Simulation summary

HfS<sub>2</sub> (hafnium disulfide) (P6<sub>3</sub>/mmc, hexagonal), scheme: MBD-FI, parts: layers / HSE06 without dispersion (on r2SCAN+rVV10's structures) / HSE06 exfoliation energy without dispersion correction: -2.1 meV Å⁻²
γ-indium monoselenide (R3m, rhombohedral), scheme: MBD-FI, parts: layers / HSE06 without dispersion (on r2SCAN+rVV10's structures) / HSE06 exfoliation energy without dispersion correction: -1.3 meV Å⁻²